When hexagonal Sr2C6P [No. 187] is calculated with r2SCAN+rVV10, for the best-conducting or the mean polarisation (remark: above a zero of ε1 at 1.94 eV that is too damped to count), the lowest plasmon energy (best-conducting or mean polarization) is 5.59 eV.

We ran PBEsol, for the best-conducting or the mean polarisation on orthorhombic ScZr3Ni2 [No. 42] (wavelength: 633, thickness: 10) and found that its lowest plasmon energy (best-conducting or mean polarization) is 16.18 eV.

We ran DFT (r2SCAN) on monoclinic BaBr2O4 [No. 12] and found that its E_form is -0.83 eV/atom.

When orthorhombic Li2PtSe2 [No. 36] is calculated with r2SCAN+rVV10 (remark: without LO-TO splitting), the ω_max(Γ) is 340 cm⁻¹.